Relaxed structures from a DFT study of a regular C-O bond near the interface of SiO2 on 4H-SiC(1-100)

They can include metastable forms and reference structures, such as a clean host or a free molecule. Learned potentials proposed many of the starting structures, and made any amorphous part.

A reaction's end (C80FH5O69Si112), relaxed in HSE06:
267
Lattice="12.3112 0 0 0 10.0772 0 -0.1149 0.7693 25.09" pbc="T T T"
Si 7.612 5.159 0.195
Si 4.512 5.273 0.19
C 7.754 7.064 0.206
C 1.472 7.166 0.25
C 4.591 7.184 0.171
H 3.014 10.015 0.189
Si 1.462 5.276 0.322
Si 10.729 5.132 0.375
C 10.729 7.024 0.389
Si 3.009 2.774 1.128
C 9.132 4.529 1.149
C 6.059 4.569 1.061
Si 3.038 7.749 1.141
Si 6.15 7.762 1.064
Si 12.276 2.632 1.172
Si 6.076 2.683 1.153
Si 9.163 2.684 1.248
C 12.283 4.519 1.187
C 3.017 4.666 1.195
Si 9.197 7.745 1.216
Si 12.266 7.744 1.202
C 3.022 9.617 1.212
C 6.148 9.645 1.177
C 9.17 9.641 1.204
C 12.215 9.622 1.213
Si 4.571 0.191 2.035
C 1.512 2.074 2.04
C 4.529 2.091 2.014
Si 1.48 0.181 2.055
Si 7.641 0.179 2.107
Si 10.703 0.172 2.112
C 7.608 2.075 2.083
C 10.724 2.066 2.086
Si 6.087 5.207 2.882
Si 9.155 5.199 2.93
C 3.03 7.125 2.929
C 6.126 7.105 2.861
Si 3.021 5.239 2.957
Si 12.262 5.186 2.959
C 9.184 7.095 2.964
C 12.265 7.086 2.959
Si 1.492 2.693 3.823
Si 4.543 2.698 3.806
Si 7.619 2.694 3.84
Si 10.718 2.69 3.844
C 4.561 4.589 3.812
C 7.615 4.582 3.811
C 10.704 4.577 3.825
Si 1.49 7.733 3.835
Si 4.579 7.74 3.79
Si 7.636 7.723 3.822
Si 10.724 7.718 3.848
C 1.476 9.621 3.833
C 4.569 9.628 3.814
C 1.489 4.582 3.851
C 7.638 9.611 3.86
C 10.711 9.607 3.866
Si 3.022 0.171 4.708
Si 6.092 0.175 4.719
Si 9.174 0.168 4.738
Si 12.257 0.171 4.73
C 3.019 2.067 4.709
C 6.077 2.068 4.706
C 9.169 2.065 4.713
C 12.261 2.068 4.716
Si 1.477 5.213 5.622
Si 4.556 5.215 5.588
Si 7.622 5.213 5.592
Si 10.706 5.21 5.601
C 1.483 7.106 5.616
C 4.567 7.111 5.577
C 7.631 7.105 5.597
C 10.716 7.101 5.619
Si 3.01 2.692 6.48
Si 6.077 2.691 6.476
Si 9.167 2.692 6.478
Si 12.25 2.691 6.488
C 3.021 4.583 6.501
C 6.082 4.579 6.473
C 9.168 4.581 6.479
C 12.239 4.581 6.501
Si 3.029 7.728 6.489
Si 6.097 7.732 6.481
Si 9.172 7.729 6.492
Si 12.251 7.728 6.508
C 3.015 9.616 6.486
C 6.091 9.62 6.49
C 9.176 9.616 6.504
C 12.252 9.617 6.503
C 7.624 2.066 7.346
C 1.475 2.065 7.372
C 4.537 2.066 7.362
C 10.706 2.071 7.364
Si 1.478 10.248 7.382
Si 4.548 10.247 7.369
Si 7.633 10.25 7.371
Si 10.715 10.25 7.386
Si 6.079 5.211 8.24
Si 3.019 5.209 8.288
Si 9.166 5.215 8.255
Si 12.228 5.21 8.281
C 3.03 7.103 8.275
C 6.102 7.104 8.252
C 9.17 7.106 8.265
C 12.242 7.103 8.291
Si 1.458 2.682 9.145
Si 4.529 2.691 9.127
Si 7.618 2.695 9.108
Si 10.692 2.698 9.132
C 7.616 4.582 9.093
C 4.55 9.607 9.137
C 7.639 9.62 9.141
C 1.455 4.571 9.152
C 4.567 4.581 9.181
C 10.685 4.589 9.194
Si 1.484 7.727 9.156
Si 4.583 7.722 9.156
Si 7.636 7.735 9.151
Si 10.693 7.729 9.176
C 1.472 9.615 9.162
C 10.715 9.616 9.162
C 2.99 2.043 10.039
C 6.069 2.055 9.952
C 9.152 2.067 9.989
C 12.221 2.069 10.017
Si 3.018 10.221 10.041
Si 6.089 10.25 9.995
Si 9.179 10.26 10.029
Si 12.244 10.243 10.064
Si 7.612 5.224 10.839
Si 1.452 5.215 10.916
C 1.492 7.107 10.93
C 4.631 7.105 10.946
C 7.646 7.12 10.933
Si 4.615 5.208 10.99
Si 10.675 5.241 11
C 10.674 7.129 10.98
Si 6.057 2.67 11.691
Si 3.004 2.709 11.79
Si 9.17 2.673 11.755
Si 12.185 2.717 11.772
C 3.002 4.579 11.754
C 9.083 4.555 11.775
Si 3.075 7.681 11.793
Si 12.246 7.729 11.794
Si 6.15 7.793 11.841
C 3.037 9.569 11.823
C 6.103 9.664 11.759
C 9.187 9.678 11.814
C 6.18 4.541 11.853
C 12.22 4.613 11.898
Si 9.142 7.806 11.861
C 12.25 9.59 11.865
C 1.406 2.019 12.609
C 7.59 2.111 12.596
Si 7.622 10.327 12.642
C 4.557 2.087 12.653
C 10.687 2.058 12.655
Si 1.506 10.178 12.703
Si 4.573 10.268 12.677
Si 10.725 10.264 12.77
O 8.668 4.959 13.127
O 3.238 6.898 13.239
O 12.222 7.056 13.286
Si 2.968 5.3 13.448
Si 7.136 4.441 13.524
O 6.384 7.505 13.471
O 8.96 7.575 13.496
Si 0.053 5.462 13.602
H 10.672 2.486 13.664
O 7.344 2.827 13.831
F 0.993 2.53 13.914
H 4.628 9.788 14.071
O 1.536 5.174 14.165
O 1.652 9.67 14.23
O 7.596 9.746 14.163
Si 4.25 2.742 14.349
O 3.971 4.367 14.297
Si 7.658 8.124 14.329
O 10.819 9.799 14.341
O 11.393 5.12 14.845
H 2.127 2.085 14.902
O 6.531 5.045 14.859
O 3.055 1.871 14.999
O 5.259 2.574 15.588
O 2.847 7.738 15.734
Si 1.773 8.965 15.685
O 7.695 7.889 15.925
Si 11.222 9.428 15.874
O 0.242 8.492 15.982
Si 11.486 4.735 16.417
Si 6.251 5.25 16.448
O 11.112 3.166 16.509
O 5.236 6.526 16.477
O 9.985 8.766 16.645
O 11.622 0.678 16.679
Si 4.075 7.585 16.806
O 2.291 10.045 16.786
Si 4.549 2.992 17.005
O 3.157 3.845 17.041
O 7.757 5.317 16.963
O 4.689 9.096 17.004
O 0.664 4.933 17.063
Si 8.533 8.404 17.249
O 10.394 5.546 17.276
Si 11.826 2.053 17.433
O 5.629 4.116 17.45
O 1.074 2.433 17.623
Si 3.663 10.206 17.653
O 4.306 1.606 17.808
Si 1.727 3.912 17.77
Si 8.943 5.583 17.988
O 7.793 9.665 17.998
O 3.346 7.191 18.202
O 8.701 7.175 18.332
O 11.187 2.08 18.903
O 8.862 4.404 19.114
O 3.334 9.691 19.157
O 1.948 4.289 19.329
Si 3.404 8.111 19.535
Si 8.036 10.237 19.529
O 9.608 9.835 19.663
O 7.906 1.822 19.789
O 4.853 7.819 20.17
Si 8.584 3.29 20.288
O 11.728 8.212 20.348
O 2.117 7.757 20.419
Si 11.348 2.187 20.504
O 7.04 9.352 20.512
Si 1.294 4.359 20.807
Si 10.7 9.413 20.772
O 0.511 5.783 20.939
O 9.966 2.853 21.008
O 0.257 3.129 20.968
Si 0.669 7.396 21.024
O 11.551 0.686 21.089
Si 6.134 8.102 21.1
O 6.954 6.708 21.268
O 7.824 4.206 21.428
O 2.472 4.168 21.936
O 9.716 8.977 21.969
Si 7.816 5.662 22.172
O 9.255 6.434 22.37
O 0.655 7.871 22.558
O 5.495 8.361 22.557
Si 9.394 7.895 23.088
O 2.925 8.972 23.146
Si 2.737 4.508 23.495
Si 4.462 8.931 23.635
O 7.32 5.466 23.718
Si 1.392 8.774 23.656
O 0.734 10.277 23.703
O 4.08 5.421 23.771
O 4.943 10.496 23.765
O 7.625 0.891 23.887
O 10.467 0.857 23.922
O 1.443 5.405 23.915
O 8.019 8.237 23.931
H 10.661 5.486 24.054
O 10.663 8.107 24.078
Si 11.959 1.017 24.586
Si 6.151 1.113 24.578
Si 9.046 1.196 24.631
O 2.846 3.261 24.571
O -0.113 2.633 24.787
O 5.94 2.72 24.766
O 9.057 2.815 24.839
